DFT results

Compound; Space group; experiment; Method; Static ε_r
Na3LuF6; Ia-3; -; DFT (r2SCAN); 5.1
TlPt2S3; P-3m1; -; DFT (r2SCAN); 17.5
HgAs2O6; P-31m; -; DFT (r2SCAN); 12.7
LiBe2(BO3)F2; Ccc2; -; r2SCAN+rVV10; 3.2
Na5SbS4Cl2; Amm2; -; r2SCAN+rVV10; 6.0
α-Sr3(PO4)2; R-3m; -; r2SCAN+rVV10; 14.7
full-Heusler Na2TlSb; -; -; hybrid DFT (HSE06); 237.3
KNa2Li(SO4)2; P-3; -; DFT (r2SCAN); 7.8
NbOCl2; C2; -; r2SCAN+D4; 11.7
HgBe3Te4; I-42m; -; DFT (r2SCAN); 11.0
Rb2Na3(CN2)2(N3); Fmmm; -; DFT-PBEsol; 8.5
Ga2S3; Imm2; Ga2S3 (γ, F-43m): static permittivity = 7.5 (298 K, infrared reflectivity); r2SCAN+rVV10; 9.1